r²SCAN gives Cr on Ce's site in ceria (CeO2) (Fm-3m) (remark: this charge state isn't settled) a Bader charge on Cr for defect charge state q = -2 of 1.91 e.
r²SCAN gives interstitial Cr in CaF2 (Fm-3m) a Bader charge on Cr for defect charge state q = -4 of -2.02 e.